Simulation summary

When SF6/O-terminated TiN(111), O filling the next N layer, one in three O bearing H (coverage 1.08 per nm², reacted: split into SF4 (unbound) and 2 × F (on Ti), 2 S-F bonds opened) is calculated with vdW-DF2 (remark: not checked against measurements; an idealized termination; other products may be lower), the reactive adsorption energy from the gas (negative if exothermic) is -5.91 eV.

When Se(SiMe3)2 adsorbed on bare Cu(111) (coverage 0.67 per nm², reacted: split into SeSiC3H9 (on Cu) and SiC3H9 (on Cu), 1 Se-Si bond opened) is calculated with vdW-DF2 (remark: the same calculation in r2SCAN+rVV10 missed its lab check; other products may be lower), the reactive adsorption energy from the gas (negative if exothermic) is -0.70 eV.

We ran r2SCAN+rVV10 on HfI4 on amorphous Si3N4 (4.3 NH2 and 4.3 NH per nm²) (coverage 0.86 per nm², reacted: split into HfI3 (on N) and I (on Si), 1 Hf-I bond opened) (remark: not checked against measurements; one small patch, and a learned potential made the glass; the surface is metastable, as it has a lower form; other products may be lower) and found that its reactive adsorption energy from the gas (negative if exothermic) is -2.18 eV.

We ran vdW-DF2 on HfCp2Me2 adsorbed on bare RuO2(110) (coverage 0.85 per nm², reacted: split into HfC10H10 (on O and Ru) and C2H6 (unbound), 3 Hf-C bonds opened and 1 C-C bond formed) (remark: the same calculation in r2SCAN+rVV10 missed its lab check; other products may be lower) and found that its reactive adsorption energy from the gas (negative if exothermic) is -5.02 eV.

When SiH2Cl2 adsorbed on bare θ-TaN(0001), ending in Ta (coverage 1.12 per nm², reacted: split into SiH2 (on Ta) and 2 × Cl (on Ta), 2 Si-Cl bonds opened) is calculated with vdW-DF2 (remark: the same calculation in r2SCAN+rVV10 missed its lab check; the surface is metastable, as it has a lower form; other products may be lower), the reactive adsorption energy from the gas (negative if exothermic) is -4.60 eV.

We ran rev-vdW-DF2//r2SCAN+rVV10 on HNEtMe adsorbed on α-cristobalite SiO2(101) with 4.9 single silanols per nm² (coverage 0.61 per nm², reacted: C3H10N (with H from the surface, unbound)) (remark: the same calculation in r2SCAN+rVV10 missed its lab check; other products may be lower) and found that its reactive adsorption energy from the gas (negative if exothermic) is -1.01 eV.

We ran HSE06-D3//r2SCAN+rVV10 on AlHMe2 adsorbed on Si(100)-(2×1), with one Cl on each dimer atom (coverage 0.85 per nm², reacted: split into AlCH4Cl (with Cl from the surface, on Cl) and CH3 (on Si), 1 Al-C bond opened) (remark: not checked against measurements; counts from the monomer, though the vapour can be largely dimers; other products may be lower) and found that its reactive adsorption energy from the gas (negative if exothermic) is -1.48 eV.

We ran r2SCAN+rVV10 on Si0.5Ge0.5(100)-(2×1) with Cl-capped dimers (one Cl per dimer atom) and adsorbed MoO2Cl2 (coverage 0.82 per nm², reacted: MoO2Cl3 (with Cl from the surface, on Si)) (remark: not checked against measurements; one random arrangement of the alloy; other products may be lower) and found that its reactive adsorption energy from the gas (negative if exothermic) is -0.65 eV.

We ran ωB97M-V//r2SCAN+rVV10 on HCl on the AlN(0001) surface with 3/4 ML NH2 and 1/4 ML NH3 on the top Al atoms (coverage 1.00 per nm², reacted: split into Cl (unbound) and H (on N), 1 Cl-H bond opened) (remark: not checked against measurements; the slab has an unscreened polarization field; other products may be lower) and found that its reactive adsorption energy from the gas (negative if exothermic) is -1.07 eV.

When CH2 adsorbed on amorphous Al2O3 with 7.2 OH per nm² (coverage 0.90 per nm², reacted: CH3 (with H from the surface, on O)) is calculated with HSE06-D3//r2SCAN+rVV10 (remark: not checked against measurements; one small patch, and a learned potential made the glass; the surface is metastable, as it has a lower form; other products may be lower), the reactive adsorption energy from the gas (negative if exothermic) is -4.05 eV.

When HfBr4/hydroxylated m-HfO2(-111), OH density 2.3 nm⁻² terminal and 2.3 nm⁻² bridging (coverage 0.76 per nm², reacted: split into HfBr3 (on Hf and O) and Br (on Hf), 1 Br-Hf bond opened) is calculated with rev-vdW-DF2//r2SCAN+rVV10 (remark: not checked against measurements; other products may be lower), the reactive adsorption energy from the gas (negative if exothermic) is -2.70 eV.

When AlMeCl2 adsorbed on bare C54-TiSi2(001) (coverage 0.64 per nm², reacted: 2 of its Cl on 1 Ti, its Al on 2 Si and 2 Ti, its C on 1 Ti, 1 of its H on 1 Ti, inserted into a surface bond, and in the surface 2 Si-Si and 2 Si-Ti bonds opened and 1 Si-Ti and 1 Si-Si bonds formed) is calculated with r2SCAN+rVV10 (remark: not checked against measurements; the thin slab distorts; counts from the monomer, though the vapour can be largely dimers; the surface is metastable, as it has a lower form; other products may be lower), the reactive adsorption energy from the gas (negative if exothermic) is -2.73 eV.

We ran rev-vdW-DF2//r2SCAN+rVV10 on HCl on the bare (111) surface of bixbyite Y2O3 (coverage 0.52 per nm², reacted: split into Cl (on Y) and H (on O), 1 Cl-H bond opened) (remark: not checked against measurements; other products may be lower) and found that its reactive adsorption energy from the gas (negative if exothermic) is -3.20 eV.

When BCl3 adsorbed on bare β-Ga2O3(010) (coverage 0.73 per nm², reacted: split into BCl2 (on Ga and O) and Cl (on Ga), 1 B-Cl bond opened) is calculated with r2SCAN+rVV10 (remark: not checked against measurements; the surface is metastable, as it has a lower form; other products may be lower), the reactive adsorption energy from the gas (negative if exothermic) is -4.15 eV.

When trisilylamine adsorbed on hydroxylated wurtzite ZnO(10-10), with 3.0 terminal OH, 3.0 bridging OH and 3.0 H2O per nm² (coverage 0.75 per nm², reacted: split into Si3NOH9 (with OH from the surface, unbound) and H (on Zn), 1 Si-H bond opened) is calculated with RPBE-D3//r2SCAN+rVV10 (remark: not checked against measurements; other products may be lower), the reactive adsorption energy from the gas (negative if exothermic) is -0.85 eV.

When Ni(CO)4 on the bare NiAl(110) surface (coverage 1.08 per nm², reacted: split into NiC3O3 (on Al and Ni) and CO (on Ni), 1 Ni-C bond opened) is calculated with r2SCAN+rVV10 (remark: this method missed its lab check; other products may be lower), the reactive adsorption energy from the gas (negative if exothermic) is -2.48 eV.

When BCl3 adsorbed on GaN(0001), with OH on three in four of the top Ga atoms and H2O on the rest (coverage 0.95 per nm², reacted: split into BOHCl2 (with OH from the surface, unbound) and Cl (on Ga), 1 B-Cl bond opened) is calculated with r2SCAN+rVV10 (remark: not checked against measurements; the slab has an unscreened polarization field; the surface is metastable, as it has a lower form; other products may be lower), the reactive adsorption energy from the gas (negative if exothermic) is -1.91 eV.

When O3 adsorbed on 4H-SiC(0001), with one H on each top Si atom (coverage 1.02 per nm², reacted: split into OH (with H from the surface, on Si) and O2H (with H from the surface, on Si), 1 O-O bond opened) is calculated with ωB97M-V//r2SCAN+rVV10 (remark: not checked against measurements; other products may be lower), the reactive adsorption energy from the gas (negative if exothermic) is -8.16 eV.

When hexafluorobutadiene adsorbed on Ge(100)-(2×1), with one H on each dimer atom (coverage 0.78 per nm², reacted: C4HF6 (with H from the surface, on Ge), 1 C-F bond opened and 1 C-F bond formed) is calculated with r2SCAN+rVV10 (remark: not checked against measurements; other products may be lower), the reactive adsorption energy from the gas (negative if exothermic) is -2.47 eV.

When Cl2 on the bare InP(110) surface (coverage 0.68 per nm², reacted: split into Cl (on In) and Cl (on P), 1 Cl-Cl bond opened) is calculated with ωB97M-V//r2SCAN+rVV10 (remark: the same calculation in r2SCAN+rVV10 missed its lab check; other products may be lower), the reactive adsorption energy from the gas (negative if exothermic) is -3.38 eV.

When ClF3 adsorbed on bare rutile SnO2(110) (coverage 0.78 per nm², reacted: split into FCl (on O) and 2 × F (on Sn), 2 Cl-F bonds opened) is calculated with RPBE-D3//r2SCAN+rVV10 (remark: not checked against measurements; depends on the slab's thickness; other products may be lower), the reactive adsorption energy from the gas (negative if exothermic) is -3.54 eV.

We ran RPBE-D3//r2SCAN+rVV10 on SiMe3(NMe2) adsorbed on hydroxylated anatase TiO2(001), with 4.7 terminal OH per nm² (coverage 0.78 per nm², reacted: SiC5H16N (with H from the surface, unbound)) (remark: not checked against measurements; the real surface's reconstruction is left out; other products may be lower) and found that its reactive adsorption energy from the gas (negative if exothermic) is -1.39 eV.

When adsorbed PH3 on bare Ta(110) (coverage 0.81 per nm², reacted: split into P (on Ta) and 3 × H (on Ta), 3 P-H bonds opened) is calculated with rev-vdW-DF2 (remark: the same calculation in r2SCAN+rVV10 missed its lab check), the reactive adsorption energy from the gas (negative if exothermic) is -4.94 eV.

We ran vdW-DF2 on AlEt3 adsorbed on bare W(110) (coverage 0.88 per nm², reacted: split into AlC2H5 (on W) and 2 × C2H5 (on W), 2 Al-C bonds opened) (remark: the same calculation in r2SCAN+rVV10 missed its lab check; counts from the monomer, though the vapour can be largely dimers; other products may be lower) and found that its reactive adsorption energy from the gas (negative if exothermic) is -1.53 eV.